Q: What does rev-vdW-DF2 give for CH₂CHCHCH₂ on the (10-15) surface of ruthenium (remark: this method missed its lab check on binding energies)?
A: The harmonic Gibbs free energy of adsorption at 10 Pa and 200 °C is -1.84 eV, the harmonic Gibbs free energy of adsorption at 10 Pa and 300 °C is -1.56 eV and the harmonic Gibbs free energy of adsorption at 10 Pa and 400 °C is -1.29 eV.

Q: What does RPBE//rev-vdW-DF2 give for AlBr adsorbed on Al-terminated γ-TiAl(110) (remark: the same calculation in rev-vdW-DF2 missed its lab check on binding energies)?
A: The harmonic Gibbs free energy of adsorption at 10 Pa and 200 °C is -0.85 eV, the harmonic Gibbs free energy of adsorption at 10 Pa and 300 °C is -0.61 eV and the harmonic Gibbs free energy of adsorption at 10 Pa and 400 °C is -0.37 eV.

Q: What does RPBE//rev-vdW-DF2 give for AlCp adsorbed on Al-terminated RuAl(100) (remark: the same calculation in rev-vdW-DF2 missed its lab check on binding energies)?
A: The harmonic Gibbs free energy of adsorption at 10 Pa and 200 °C is 0.74 eV, the harmonic Gibbs free energy of adsorption at 10 Pa and 300 °C is 0.97 eV and the harmonic Gibbs free energy of adsorption at 10 Pa and 400 °C is 1.19 eV.

Q: What does rev-vdW-DF2 give for CH₃CHO adsorbed on Ni-terminated δ-Ni₂Si(100) (axes b < a < c) (remark: this method missed its lab check on binding energies)?
A: The harmonic Gibbs free energy of adsorption at 10 Pa and 200 °C is 0.28 eV, the harmonic Gibbs free energy of adsorption at 10 Pa and 300 °C is 0.53 eV and the harmonic Gibbs free energy of adsorption at 10 Pa and 400 °C is 0.77 eV.

Q: What does RPBE//rev-vdW-DF2 give for MoO₂Br₂/Mo₃Si(110) (Si-terminated) (remark: the same calculation in rev-vdW-DF2 missed its lab check on binding energies)?
A: The harmonic Gibbs free energy of adsorption at 10 Pa and 200 °C is 0.15 eV, the harmonic Gibbs free energy of adsorption at 10 Pa and 300 °C is 0.45 eV and the harmonic Gibbs free energy of adsorption at 10 Pa and 400 °C is 0.74 eV.

Q: What does r2SCAN+rVV10//rev-vdW-DF2 give for CH₃CHCH₂ on the (211) surface of rhodium (remark: the same calculation in rev-vdW-DF2 missed its lab check on binding energies; the slab's lower magnetic state isn't used)?
A: The harmonic Gibbs free energy of adsorption at 10 Pa and 200 °C is -0.69 eV, the harmonic Gibbs free energy of adsorption at 10 Pa and 300 °C is -0.43 eV and the harmonic Gibbs free energy of adsorption at 10 Pa and 400 °C is -0.17 eV.

Task: estimate the rev-vdW-DF2 result for WO₂ on the (110) surface of tungsten (remark: this method missed its lab check on binding energies).
Answer: harmonic Gibbs free energy of adsorption at 10 Pa and 200 °C -5.01 eV, harmonic Gibbs free energy of adsorption at 10 Pa and 300 °C -4.73 eV and harmonic Gibbs free energy of adsorption at 10 Pa and 400 °C -4.45 eV

Q: What does optB88-vdW//rev-vdW-DF2 give for adsorbed Al(CH₃)₂Cl on Al/Rh-terminated RhAl(110) (remark: the same calculation in rev-vdW-DF2 missed its lab check on binding energies)?
A: The harmonic Gibbs free energy of adsorption at 10 Pa and 200 °C is -0.16 eV, the harmonic Gibbs free energy of adsorption at 10 Pa and 300 °C is 0.12 eV and the harmonic Gibbs free energy of adsorption at 10 Pa and 400 °C is 0.40 eV.

Task: estimate the rev-vdW-DF2 result for AlFI2 adsorbed on Al/Co-terminated CoAl(110) (remark: this method missed its lab check on binding energies; an adsorbate has partly split; some starts fell apart, so it may be short-lived).
Answer: harmonic Gibbs free energy of adsorption at 10 Pa and 200 °C -2.14 eV, harmonic Gibbs free energy of adsorption at 10 Pa and 300 °C -1.87 eV and harmonic Gibbs free energy of adsorption at 10 Pa and 400 °C -1.60 eV

Q: What does rev-vdW-DF2 give for SiF₂I₂(ads) on Si-terminated TiSi₂(111), C54 phase (remark: this method missed its lab check on binding energies)?
A: The harmonic Gibbs free energy of adsorption at 10 Pa and 200 °C is 0.85 eV, the harmonic Gibbs free energy of adsorption at 10 Pa and 300 °C is 1.11 eV and the harmonic Gibbs free energy of adsorption at 10 Pa and 400 °C is 1.37 eV.

Task: estimate the rev-vdW-DF2 result for SiCl3OC(CH3)(CHC(CH3)(O)) adsorbed on Ru/Si-terminated CsCl-type RuSi(110) (remark: this method missed its lab check on binding energies; a lower, chelated state may have been missed).
Answer: harmonic Gibbs free energy of adsorption at 10 Pa and 200 °C 0.35 eV, harmonic Gibbs free energy of adsorption at 10 Pa and 300 °C 0.67 eV and harmonic Gibbs free energy of adsorption at 10 Pa and 400 °C 0.99 eV

Q: What does r2SCAN+rVV10//rev-vdW-DF2 give for adsorbed SiF₂ on Co/Si-terminated CoSi(100) (remark: the same calculation in rev-vdW-DF2 missed its lab check on binding energies; the slab's lower magnetic state isn't used)?
A: The harmonic Gibbs free energy of adsorption at 10 Pa and 200 °C is -1.30 eV, the harmonic Gibbs free energy of adsorption at 10 Pa and 300 °C is -1.06 eV and the harmonic Gibbs free energy of adsorption at 10 Pa and 400 °C is -0.82 eV.